Relaxed structures from a DFT study of a Si dangling bond (backed by three Si) near the interface of SiO2 on Si0.75Ge0.25(001) strained to Si

They can include metastable forms and reference structures, such as a clean host or a free molecule. Learned potentials proposed many of the starting structures, and made any amorphous part.

A reaction's end (FGe20H5O69Si113, charge +1, net moment 1 μB), relaxed in r2SCAN:
208
Lattice="10.8886 0 0 0 10.8886 0 0.5327 0.1803 30.2467" pbc="T T T"
O 2.856 8.122 0.146
O 8.328 2.68 0.24
Si 8.747 9.202 0.457
Si 4.443 4.073 0.622
Si 1.801 6.956 0.633
Si 3.946 9.277 0.618
Si 1.236 1.19 0.653
Si 7.349 7.277 0.71
Si 7.229 1.562 0.753
Si 9.459 3.743 0.801
F 10.343 8.662 0.912
Si 2.9 5.313 1.889
Si 8.344 5.499 1.935
Si 5.566 8.155 1.943
Si 2.815 10.88 1.934
Si 0.084 2.585 2.131
Si 5.691 2.739 2.054
Si 8.257 10.838 2.079
Si 0.408 7.924 2.248
Si 4.208 1.364 3.304
Si 1.517 4.019 3.326
Si 4.232 6.731 3.289
Si 7.02 4.126 3.387
Si 9.673 6.738 3.429
Si 6.862 9.5 3.397
Si 1.558 9.554 3.432
Si 9.659 1.24 3.474
Si 2.891 2.716 4.718
Si 2.926 8.123 4.712
Si 8.302 8.169 4.731
Si 8.34 2.712 4.752
Ge 0.167 5.351 4.785
Ge 5.568 5.41 4.762
Ge 5.516 10.878 4.771
Ge 0.13 10.8 4.859
Ge 1.535 1.368 6.168
Ge 6.947 1.38 6.158
Si 4.208 4.042 6.16
Si 9.674 4.006 6.188
Ge 1.549 6.798 6.153
Ge 6.964 6.809 6.166
Si 9.623 9.45 6.206
Si 4.197 9.479 6.17
Si 5.569 2.725 7.548
Si 8.325 5.394 7.529
Si 11.019 8.127 7.545
Si 2.863 10.845 7.545
Si 8.303 10.865 7.549
Si 0.144 2.694 7.576
Si 2.89 5.41 7.553
Si 5.572 8.167 7.553
Si 9.649 1.343 8.928
Si 4.204 1.357 8.878
Si 1.529 4.044 8.909
Si 6.963 4.056 8.905
Si 4.22 6.805 8.921
Si 9.668 6.761 8.892
Si 1.494 9.489 8.899
Si 6.937 9.516 8.911
Si 8.314 8.139 10.23
Si 2.901 2.716 10.28
Si 8.313 2.725 10.302
Ge 5.59 5.415 10.299
Ge 11.021 5.383 10.285
Si 2.865 8.177 10.286
Ge 11.009 10.837 10.306
Ge 5.54 10.89 10.282
Ge 1.546 1.353 11.689
Ge 6.902 1.401 11.714
Si 9.668 4.046 11.715
Si 4.231 4.051 11.703
Ge 1.527 6.775 11.687
Ge 6.989 6.814 11.707
Si 4.178 9.549 11.693
Si 9.61 9.453 11.656
Si 10.95 8.089 13.019
Si 5.569 8.221 13.007
Si 8.236 10.807 12.992
Si 11.053 2.704 13.058
Si 2.925 5.417 13.078
Si 8.348 5.417 13.107
Si 2.872 10.889 13.145
Si 5.55 2.771 13.172
Si 9.614 1.276 14.256
Si 1.43 9.419 14.325
Si 1.565 4.047 14.419
Si 4.279 6.874 14.382
Si 6.891 9.518 14.437
Si 6.985 4.127 14.516
Si 9.658 6.79 14.509
Si 4.195 1.411 14.568
Si 10.908 10.745 15.593
Si 8.386 2.643 15.707
Si 2.816 8.149 15.709
Ge 11.103 5.407 15.827
Si 8.285 8.215 15.811
Ge 5.781 5.737 15.856
Ge 5.592 10.913 15.911
Si 3.037 2.966 15.954
O 1.082 0.894 16.289
Si 10.085 3.616 16.986
Si 4.218 4.598 17.095
Si 1.824 6.572 17.138
Si 3.961 9.614 17.093
Si 9.43 9.755 17.105
Si 7.31 1.161 17.164
Si 0.818 2.005 17.443
O 2.329 2.618 17.452
Ge 6.947 7.188 17.508
O 3.036 5.6 17.66
O 8.377 10.9 17.657
H 3.026 10.543 17.786
H 9.649 3.984 18.345
O 5.03 3.976 18.359
O 10.006 8.97 18.424
O 6.82 2.016 18.463
O 1.116 7.217 18.453
Si 5.347 8.585 18.614
O 11.197 1.207 18.754
Si 6.337 3.416 19.12
O 7.561 4.488 19.154
O 9.602 6.426 19.203
Si 10.644 7.681 19.184
Si 8.019 6.041 19.385
O 5.932 9.888 19.45
O 4.764 7.556 19.761
Si 10.92 1.266 20.344
O 5.864 3.133 20.623
O 9.332 1.216 20.716
O 11.046 8.163 20.675
O 0.674 2.645 20.857
Si 5.633 10.45 20.948
O 4.64 0.83 21.014
O 7.738 6.362 20.966
O 0.703 10.813 20.971
O 3.259 3.028 21.21
Si 4.557 7.711 21.366
Si 4.707 2.386 21.461
O 1.578 5.015 21.608
Si 10.934 9.477 21.614
O 7.034 10.932 21.567
O 3.026 7.32 21.708
Si 8.59 0.292 21.836
Si 1.778 3.394 21.758
O 4.927 9.239 21.773
O 9.354 9.753 21.868
O 5.512 6.717 22.201
Si 7.007 6.15 22.401
Si 2.315 6.123 22.528
O 6.979 4.592 22.862
O 5.177 2.582 23.003
O 0.79 9.212 23.016
O 8.723 1.01 23.273
O 1.517 2.866 23.262
O 3.468 5.303 23.319
O 7.698 7.003 23.596
O 1.33 6.732 23.651
Si 6.183 3.552 23.825
H 1.97 3.283 24.002
Si 0.657 8.102 24.175
O 10.009 7.8 24.479
Si 8.069 1.262 24.717
O 7.18 2.612 24.679
O 5.331 4.432 24.892
Si 3.912 5.19 24.854
Si 8.573 7.274 24.924
O 7.168 10.857 25.152
O 2.736 4.285 25.519
O 4.023 6.64 25.548
O 1.343 8.644 25.52
O 9.299 1.512 25.742
O 8.727 5.887 25.765
O 7.937 8.417 25.89
O 5.413 8.877 25.97
Si 6.863 9.602 26.138
H 2.766 10.658 26.125
O 0.73 2.808 26.359
Si 4.51 7.709 26.659
Si 2.101 9.473 26.675
Si 10.133 2.338 26.838
Si 2.027 3.652 26.815
O 9.321 3.693 27.225
Si 8.962 5.277 27.24
O 3.216 8.451 27.307
O 3.106 2.688 27.535
O 6.914 10.214 27.648
O 5.333 4.164 27.66
O 1.653 4.867 27.813
O 5.345 6.861 27.779
O 1.024 9.975 27.795
O 5.323 1.456 27.975
O 10.186 6.093 27.966
O 10.364 1.306 28.075
O 7.605 5.489 28.097
Si 4.552 2.853 28.228
Si 6.013 5.488 28.33
Si 6.121 0.247 28.707
Si 10.925 10.833 28.739
Si 0.581 5.551 28.8
O 9.67 9.875 29.207
O 5.098 10.184 29.535
O 1.357 6.715 29.625
O 7.187 0.944 29.701
H 2.348 2.201 29.842
O 4.374 3.139 29.82
O 10.916 4.414 29.802
O 5.765 5.372 29.943
O 0.767 0.307 30.14

A reaction's end (FGe20H5O69Si113, charge +1, net moment 1 μB), relaxed in r2SCAN:
208
Lattice="10.8886 0 0 0 10.8886 0 0.5327 0.1803 30.2467" pbc="T T T"
O 2.822 8.189 0.129
O 8.275 2.735 0.233
Si 9.302 8.723 0.417
Si 4.36 4.172 0.607
Si 1.694 7.07 0.575
Si 3.932 9.323 0.591
Si 1.246 1.234 0.655
Si 7.416 7.273 0.717
Si 7.138 1.679 0.784
Si 9.411 3.783 0.828
F 8.968 10.279 1.148
Si 2.811 0.038 1.932
Si 2.807 5.426 1.852
Si 5.589 8.212 1.892
Si 8.296 5.501 1.988
Si 0.13 8.123 1.952
Si 0.037 2.603 2.132
Si 5.584 2.84 2.058
Si 8.053 0.28 2.39
Si 4.205 6.796 3.247
Si 4.175 1.405 3.313
Si 1.485 4.065 3.302
Si 1.443 9.575 3.309
Si 6.957 4.164 3.414
Si 9.681 6.798 3.373
Si 6.823 9.51 3.436
Si 9.645 1.392 3.625
Si 2.851 8.195 4.633
Si 2.854 2.764 4.71
Si 8.305 8.184 4.725
Ge 5.478 0.041 4.791
Si 8.281 2.828 4.843
Ge 0.135 5.411 4.756
Ge 5.509 5.472 4.759
Ge 0.119 10.82 4.855
Ge 1.531 6.845 6.12
Si 4.128 9.514 6.143
Ge 1.51 1.406 6.163
Ge 6.914 1.418 6.188
Si 4.17 4.086 6.158
Si 9.656 4.108 6.22
Ge 6.933 6.852 6.158
Si 9.599 9.486 6.205
Si 2.855 5.457 7.543
Si 5.527 8.21 7.53
Si 10.999 8.16 7.535
Si 2.833 10.888 7.546
Si 11.001 2.737 7.569
Si 5.529 2.77 7.557
Si 8.291 5.462 7.554
Si 8.28 10.896 7.557
Si 4.173 1.394 8.886
Si 9.625 1.38 8.928
Si 1.502 4.082 8.903
Si 6.936 4.094 8.91
Si 4.193 6.839 8.913
Si 9.646 6.815 8.904
Si 1.467 9.523 8.896
Si 6.9 9.548 8.903
Si 8.283 8.182 10.234
Si 2.869 2.752 10.282
Si 8.287 2.756 10.303
Ge 5.56 5.45 10.3
Ge 10.993 5.414 10.285
Si 2.841 8.208 10.283
Ge 5.513 10.923 10.282
Ge 10.983 10.868 10.305
Ge 1.522 1.381 11.69
Ge 6.881 1.426 11.716
Si 4.208 4.079 11.706
Si 9.644 4.072 11.715
Ge 1.506 6.801 11.684
Ge 6.967 6.841 11.707
Si 9.584 9.486 11.662
Si 4.155 9.575 11.692
Si 10.927 8.111 13.017
Si 5.547 8.245 13.008
Si 8.212 10.835 13.002
Si 11.027 2.726 13.06
Si 2.901 5.442 13.081
Si 8.325 5.44 13.107
Si 2.848 10.912 13.144
Si 5.527 2.792 13.173
Si 9.594 1.298 14.266
Si 1.41 9.438 14.324
Si 1.545 4.064 14.418
Si 4.261 6.895 14.384
Si 6.87 9.535 14.443
Si 6.968 4.143 14.516
Si 9.64 6.806 14.51
Si 4.176 1.426 14.57
Si 10.889 10.759 15.598
Si 8.365 2.661 15.718
Si 2.797 8.168 15.71
Ge 11.081 5.415 15.829
Si 8.267 8.227 15.814
Ge 5.764 5.749 15.853
Ge 5.569 10.925 15.918
Si 3.018 2.981 15.954
O 1.068 0.904 16.292
Si 10.071 3.621 17
Si 4.2 4.61 17.091
Si 1.807 6.583 17.13
Si 3.947 9.619 17.108
Si 9.413 9.764 17.112
Si 7.289 1.169 17.167
Si 0.808 2.007 17.453
O 2.313 2.63 17.453
Ge 6.938 7.184 17.509
O 3.02 5.614 17.655
O 8.361 10.913 17.659
H 3.017 10.544 17.813
O 5.011 3.986 18.356
H 9.642 3.991 18.36
O 1.098 7.227 18.443
O 9.985 8.975 18.433
O 6.792 2.017 18.469
Si 5.34 8.569 18.614
O 11.21 1.194 18.765
Si 6.31 3.418 19.122
O 7.54 4.483 19.157
O 9.587 6.423 19.196
Si 10.626 7.679 19.181
Si 8.007 6.033 19.396
O 5.945 9.858 19.455
O 4.764 7.533 19.76
Si 10.921 1.231 20.353
O 5.833 3.136 20.623
O 9.328 1.171 20.703
O 11.038 8.137 20.675
O 0.663 2.606 20.888
O 4.65 0.8 20.999
O 7.751 6.331 20.987
Si 5.64 10.418 20.951
O 0.7 10.778 20.987
O 3.249 2.965 21.262
Si 4.565 7.68 21.367
Si 4.712 2.348 21.472
O 1.592 4.972 21.614
Si 10.929 9.44 21.627
O 7.035 10.902 21.582
O 3.04 7.274 21.714
Si 8.593 0.259 21.835
Si 1.767 3.352 21.79
O 4.927 9.21 21.774
O 9.349 9.716 21.879
O 5.52 6.688 22.203
Si 7.012 6.119 22.42
Si 2.339 6.071 22.534
O 6.977 4.562 22.887
O 5.221 2.51 23.004
O 0.777 9.156 23.029
O 8.749 0.991 23.262
O 1.485 2.851 23.299
O 3.487 5.244 23.329
O 7.691 6.973 23.623
O 1.36 6.678 23.659
Si 6.204 3.493 23.838
H 1.936 3.278 24.035
Si 0.67 8.036 24.183
O 10.033 7.69 24.496
Si 8.118 1.227 24.718
O 7.219 2.571 24.693
O 5.319 4.328 24.912
Si 3.926 5.129 24.867
Si 8.585 7.206 24.948
O 7.239 10.813 25.163
O 2.719 4.273 25.55
O 4.106 6.586 25.534
O 1.361 8.58 25.525
O 9.359 1.461 25.73
O 8.688 5.796 25.767
O 8.007 8.371 25.931
O 5.496 8.85 25.943
H 2.949 10.527 25.882
Si 6.94 9.569 26.16
O 0.789 2.682 26.44
Si 4.605 7.671 26.625
Si 2.24 9.443 26.565
Si 2.079 3.563 26.848
Si 10.172 2.232 26.878
O 9.367 3.602 27.25
Si 8.998 5.189 27.232
O 3.307 8.411 27.255
O 3.22 2.616 27.492
O 5.394 4.175 27.665
O 5.467 6.859 27.745
O 1.272 10.101 27.689
O 6.979 10.198 27.671
O 1.703 4.723 27.904
O 10.26 6.022 27.86
O 5.479 1.503 28.041
O 10.333 1.145 28.093
Si 4.628 2.86 28.237
O 7.685 5.423 28.156
Si 6.085 5.486 28.341
Si 6.2 0.232 28.744
Si 11.096 10.733 28.705
Si 0.612 5.52 28.775
O 10.081 9.518 29.176
O 1.389 6.744 29.498
O 5.094 10.205 29.501
O 7.254 0.843 29.819
O 4.362 3.196 29.808
H 2.286 2.337 29.879
O 10.875 4.501 29.856
O 5.765 5.42 29.944
O 0.907 0.271 30.101

A reaction's end (FGe20H5O69Si113, charge +1, net moment 1 μB), relaxed in r2SCAN:
208
Lattice="10.8886 0 0 0 10.8886 0 0.5327 0.1803 30.2467" pbc="T T T"
O 8.388 2.572 0.147
O 2.761 8.161 0.148
Si 9.724 3.384 0.533
Si 4.398 4.139 0.631
Si 1.637 7.044 0.625
Si 3.874 9.295 0.611
Si 1.334 1.189 0.71
Si 7.239 1.504 0.728
Si 9.123 9.108 0.71
Si 7.36 7.46 0.802
F 9.087 4.925 0.964
Si 2.825 5.413 1.879
Si 0.066 8.198 1.949
Si 5.697 2.773 2.008
Si 5.502 8.233 1.97
Si 2.835 10.881 2.005
Si 8.275 10.827 2.09
Si 0.128 2.528 2.198
Si 8.099 5.806 2.234
Si 4.222 1.415 3.313
Si 1.499 4.088 3.327
Si 4.184 6.776 3.297
Si 6.973 4.117 3.424
Si 1.444 9.533 3.356
Si 6.832 9.558 3.421
Si 9.592 1.266 3.508
Si 9.71 6.897 3.476
Si 2.871 2.76 4.712
Si 2.848 8.17 4.682
Ge 5.498 0.044 4.801
Si 8.324 2.755 4.796
Ge 0.134 5.411 4.785
Ge 5.525 5.458 4.774
Si 8.266 8.24 4.779
Ge 0.112 10.825 4.848
Si 4.144 9.51 6.149
Ge 1.516 1.397 6.156
Ge 6.928 1.419 6.192
Si 4.179 4.077 6.173
Si 9.658 4.065 6.202
Ge 1.529 6.835 6.162
Ge 6.937 6.845 6.18
Si 9.604 9.513 6.235
Si 8.3 5.434 7.545
Si 5.529 8.205 7.547
Si 2.838 10.878 7.544
Si 11.017 2.729 7.571
Si 5.543 2.764 7.566
Si 2.866 5.449 7.564
Si 10.995 8.162 7.554
Si 8.285 10.91 7.582
Si 4.18 1.385 8.885
Si 9.637 1.387 8.943
Si 1.51 4.072 8.913
Si 6.942 4.091 8.92
Si 4.198 6.838 8.931
Si 9.647 6.797 8.902
Si 1.473 9.522 8.905
Si 6.907 9.544 8.913
Si 8.289 8.17 10.236
Si 2.881 2.743 10.287
Si 8.296 2.759 10.315
Ge 5.569 5.448 10.31
Ge 11.001 5.409 10.289
Si 2.844 8.207 10.294
Ge 5.517 10.917 10.288
Ge 10.993 10.868 10.315
Ge 1.533 1.377 11.698
Ge 6.886 1.423 11.719
Si 4.215 4.074 11.711
Si 9.653 4.073 11.726
Ge 1.511 6.797 11.691
Ge 6.975 6.839 11.716
Si 9.591 9.479 11.661
Si 4.161 9.573 11.701
Si 10.933 8.108 13.022
Si 5.555 8.243 13.014
Si 8.219 10.83 12.999
Si 11.038 2.725 13.065
Si 2.909 5.438 13.085
Si 8.334 5.44 13.116
Si 5.535 2.79 13.179
Si 2.857 10.911 13.153
Si 9.603 1.293 14.261
Si 1.418 9.434 14.328
Si 1.554 4.062 14.426
Si 4.269 6.891 14.386
Si 6.879 9.535 14.445
Si 6.976 4.142 14.52
Si 9.648 6.807 14.517
Si 4.184 1.426 14.577
Si 10.898 10.759 15.596
Si 8.376 2.657 15.713
Si 2.807 8.165 15.71
Ge 11.089 5.416 15.835
Si 8.277 8.231 15.816
Ge 5.771 5.749 15.858
Ge 5.578 10.923 15.921
Si 3.027 2.979 15.963
O 1.077 0.91 16.283
Si 10.077 3.621 16.998
Si 4.21 4.609 17.099
Si 1.819 6.582 17.132
Si 3.954 9.618 17.109
Si 9.424 9.768 17.112
Si 7.3 1.17 17.164
Si 0.811 2.006 17.45
O 2.319 2.627 17.46
Ge 6.945 7.193 17.508
O 3.03 5.613 17.661
O 8.37 10.913 17.662
H 3.02 10.544 17.808
O 5.021 3.99 18.365
H 9.643 3.984 18.358
O 1.114 7.234 18.443
O 9.998 8.979 18.431
O 6.809 2.025 18.462
Si 5.347 8.578 18.622
O 11.198 1.184 18.751
Si 6.327 3.422 19.122
O 7.552 4.493 19.158
O 9.603 6.426 19.185
Si 10.64 7.684 19.177
Si 8.021 6.044 19.384
O 5.936 9.878 19.459
O 4.784 7.539 19.77
Si 10.924 1.244 20.342
O 5.859 3.125 20.622
O 9.335 1.196 20.714
O 11.052 8.144 20.671
O 0.677 2.628 20.842
O 4.644 0.81 21.026
O 7.764 6.363 20.969
Si 5.641 10.432 20.96
O 0.703 10.793 20.98
O 3.265 3.001 21.223
Si 4.582 7.685 21.377
Si 4.716 2.367 21.468
O 1.591 4.993 21.601
Si 10.932 9.452 21.614
O 7.038 10.926 21.577
O 3.052 7.292 21.717
Si 8.599 0.267 21.832
Si 1.778 3.37 21.753
O 4.947 9.215 21.786
O 9.348 9.721 21.849
O 5.54 6.69 22.211
Si 7.038 6.125 22.404
Si 2.337 6.09 22.527
O 7.029 4.557 22.837
O 5.205 2.562 23.005
O 0.77 9.174 23.021
O 8.757 0.966 23.276
O 1.501 2.84 23.252
O 3.492 5.26 23.306
O 7.726 6.959 23.614
O 1.353 6.698 23.651
Si 6.236 3.522 23.81
H 2.022 3.195 23.98
Si 0.672 8.061 24.181
O 10.036 7.733 24.527
Si 8.091 1.208 24.715
O 7.223 2.572 24.669
Si 3.946 5.111 24.834
O 5.401 4.426 24.87
Si 8.588 7.223 24.954
O 7.172 10.809 25.132
O 2.827 4.095 25.446
O 1.38 8.62 25.507
O 3.991 6.545 25.57
O 9.313 1.419 25.76
O 8.721 5.832 25.797
O 7.95 8.379 25.907
O 5.421 8.805 25.885
Si 6.853 9.553 26.114
H 2.823 10.623 26.093
O 0.734 2.736 26.37
Si 4.526 7.655 26.619
Si 2.152 9.446 26.653
Si 2.045 3.594 26.758
Si 10.145 2.244 26.858
O 9.307 3.594 27.223
Si 8.942 5.179 27.255
O 3.259 8.418 27.285
O 3.062 2.674 27.613
O 1.682 4.94 27.581
O 6.845 10.175 27.623
O 5.283 4.163 27.658
O 5.403 6.852 27.735
O 1.097 9.949 27.784
O 5.308 1.457 27.989
O 10.154 5.967 28.026
O 10.377 1.209 28.101
O 7.593 5.383 28.12
Si 4.531 2.849 28.256
Si 6.001 5.47 28.325
Si 6.083 0.217 28.698
Si 0.641 5.443 28.695
Si 11.021 10.768 28.781
O 9.89 9.761 29.386
O 5.032 10.183 29.523
O 11.143 4.099 29.553
O 1.356 6.575 29.594
O 7.165 0.886 29.697
O 4.391 3.156 29.846
O 5.723 5.416 29.934
H 2.403 2.314 29.982
O 0.933 0.315 30.121

A reaction's end (FGe20H5O69Si113, charge +1, net moment 1 μB), relaxed in r2SCAN:
208
Lattice="10.8886 0 0 0 10.8886 0 0.5327 0.1803 30.2467" pbc="T T T"
O 8.337 2.708 0.244
O 2.818 8.201 0.151
Si 4.415 4.123 0.617
Si 1.659 7.101 0.57
Si 3.936 9.329 0.61
Si 1.281 1.284 0.695
Si 7.253 1.568 0.742
Si 9.166 9.133 0.744
Si 9.456 3.778 0.816
Si 7.447 7.422 0.773
Si 2.821 5.422 1.838
Si 8.312 5.524 1.939
Si 2.828 0.048 1.962
Si 5.686 2.773 2.044
Si 0.106 8.21 1.959
Si 5.566 8.216 1.959
Si 8.298 10.864 2.098
Si 0.055 2.613 2.175
Si 4.218 1.41 3.31
Si 1.505 4.081 3.304
Si 4.196 6.781 3.257
Si 1.477 9.56 3.33
Si 7.001 4.155 3.38
Si 9.69 6.817 3.351
Si 6.859 9.562 3.405
Si 9.616 1.293 3.513
Si 2.877 2.767 4.707
Ge 0.134 5.42 4.747
Ge 5.538 5.455 4.739
Si 2.868 8.178 4.662
Si 8.299 8.194 4.713
Ge 5.507 0.034 4.788
Si 8.309 2.767 4.784
Ge 0.128 10.826 4.838
Ge 1.521 1.4 6.141
Si 4.195 4.085 6.145
Ge 1.527 6.838 6.122
Ge 6.945 6.844 6.14
Si 4.158 9.508 6.135
Ge 6.93 1.416 6.171
Si 9.665 4.07 6.172
Si 9.614 9.485 6.185
Si 8.306 5.437 7.527
Si 2.868 5.452 7.541
Si 5.544 8.2 7.533
Si 11.006 8.16 7.539
Si 2.847 10.88 7.537
Si 11.017 2.732 7.56
Si 5.548 2.766 7.555
Si 8.294 10.893 7.551
Si 4.186 1.388 8.871
Si 9.64 1.377 8.915
Si 1.517 4.074 8.892
Si 6.952 4.09 8.899
Si 4.204 6.835 8.906
Si 9.652 6.798 8.883
Si 1.481 9.52 8.888
Si 6.918 9.54 8.894
Si 8.295 8.167 10.231
Si 2.883 2.744 10.283
Si 8.3 2.751 10.303
Ge 5.574 5.446 10.3
Ge 11.007 5.409 10.28
Si 2.851 8.204 10.287
Ge 5.526 10.916 10.279
Ge 10.997 10.867 10.304
Ge 1.535 1.375 11.686
Ge 6.891 1.422 11.709
Si 4.222 4.073 11.699
Si 9.659 4.069 11.709
Ge 1.516 6.795 11.681
Ge 6.978 6.836 11.704
Si 9.598 9.478 11.65
Si 4.167 9.572 11.688
Si 10.937 8.108 13.02
Si 5.558 8.241 13.013
Si 8.223 10.827 12.997
Si 11.04 2.722 13.063
Si 2.914 5.435 13.083
Si 8.337 5.435 13.11
Si 2.86 10.909 13.147
Si 5.539 2.788 13.177
Si 9.604 1.293 14.259
Si 1.422 9.434 14.323
Si 1.558 4.06 14.42
Si 4.27 6.889 14.384
Si 6.883 9.532 14.441
Si 6.979 4.14 14.517
Si 9.649 6.804 14.511
Si 4.186 1.423 14.57
Si 10.899 10.757 15.597
Si 8.379 2.655 15.717
Si 2.807 8.163 15.712
Ge 11.093 5.413 15.833
Si 8.275 8.225 15.82
Ge 5.774 5.748 15.859
Ge 5.581 10.921 15.919
Si 3.03 2.977 15.962
O 1.074 0.909 16.284
Si 10.08 3.621 16.999
Si 4.213 4.607 17.1
Si 1.817 6.581 17.137
Si 3.956 9.617 17.105
Si 9.425 9.762 17.114
Si 7.3 1.167 17.168
Si 0.814 2.005 17.454
O 2.322 2.625 17.456
Ge 6.943 7.187 17.515
O 3.031 5.611 17.658
O 8.371 10.909 17.658
H 3.02 10.545 17.798
O 5.023 3.984 18.363
H 9.649 3.991 18.358
O 1.11 7.227 18.447
O 9.999 8.974 18.43
O 6.805 2.018 18.464
Si 5.339 8.573 18.627
O 11.204 1.189 18.756
Si 6.325 3.416 19.128
O 7.553 4.484 19.152
O 9.598 6.425 19.19
Si 10.638 7.681 19.187
Si 8.019 6.034 19.394
O 5.931 9.871 19.457
O 4.759 7.537 19.765
Si 10.93 1.239 20.35
O 5.855 3.125 20.627
O 9.34 1.184 20.711
O 11.047 8.145 20.677
O 0.684 2.618 20.858
O 4.655 0.805 21.028
O 7.754 6.344 20.974
Si 5.643 10.422 20.964
O 0.715 10.786 20.976
O 3.266 2.989 21.24
Si 4.566 7.676 21.377
Si 4.72 2.36 21.482
O 1.589 4.981 21.617
Si 10.947 9.452 21.628
O 7.049 10.899 21.57
O 3.04 7.278 21.726
Si 8.603 0.267 21.841
Si 1.782 3.362 21.776
O 4.94 9.205 21.781
O 9.367 9.729 21.88
O 5.523 6.673 22.195
Si 7.022 6.12 22.413
Si 2.33 6.079 22.549
O 7.007 4.56 22.866
O 5.213 2.546 23.014
O 0.806 9.174 23.023
O 8.74 0.998 23.267
O 1.502 2.83 23.273
O 3.473 5.246 23.338
O 7.704 6.982 23.602
O 1.341 6.693 23.662
Si 6.219 3.519 23.839
H 1.97 3.216 24.02
Si 0.67 8.064 24.187
O 10.02 7.76 24.48
Si 8.091 1.216 24.722
O 7.215 2.578 24.694
O 5.361 4.399 24.896
Si 3.926 5.128 24.875
Si 8.586 7.232 24.935
O 7.185 10.806 25.123
O 2.773 4.19 25.537
O 4.022 6.588 25.549
O 1.361 8.604 25.527
O 8.733 5.826 25.742
O 9.321 1.42 25.752
O 7.961 8.378 25.904
O 5.438 8.836 25.929
Si 6.882 9.565 26.131
H 2.813 10.609 26.074
O 0.771 2.672 26.353
Si 4.542 7.672 26.635
Si 2.147 9.442 26.66
Si 10.17 2.232 26.849
Si 2.031 3.565 26.824
O 9.394 3.615 27.197
Si 8.964 5.182 27.207
O 3.261 8.421 27.291
O 3.086 2.619 27.599
O 6.917 10.208 27.628
O 5.23 4.181 27.656
O 5.402 6.842 27.74
O 1.601 4.794 27.777
O 1.1 9.957 27.79
O 10.15 6.037 27.948
O 5.365 1.473 27.974
O 7.581 5.275 28.022
O 10.367 1.206 28.101
Si 4.545 2.836 28.251
Si 6.015 5.458 28.311
Si 6.153 0.252 28.698
Si 0.571 5.54 28.762
Si 11.028 10.78 28.789
O 9.911 9.768 29.413
O 1.382 6.742 29.491
F 7.628 7.475 29.456
O 5.106 10.216 29.53
O 7.224 0.942 29.693
O 4.412 3.124 29.848
O 10.944 4.465 29.851
O 5.771 5.381 29.929
H 2.333 2.418 29.962
O 0.956 0.345 30.112
